Hf adatom on free-standing 1L 1H-WSe2 with a WSe6 nanopore (one W and all six Se bonded to it absent), where it lands, in a periodic sheet of 74 atoms | HSE06+rVV10 on r²SCAN+rVV10 geometries | top filled electronic level, measured from the vacuum level on the side where the atom sits -5.56 eV | ε_LUMO relative to E_vac on the atom's side -5.14 eV
free-standing monolayer 1H-MoS2 with three empty S columns encircling one ring and one adsorbed Ga atom, where it lands, in a periodic sheet of 75 atoms | HSE06+rVV10 on r²SCAN+rVV10 geometries | top filled electronic level, measured from the vacuum level on the side where the atom sits -5.86 eV | ε_LUMO relative to E_vac on the atom's side -4.91 eV